- InGaTe2 [P63mc], sheet, 2 layers: PBE+D3(BJ) hole mass (harmonic mean over directions) 1.277 m_e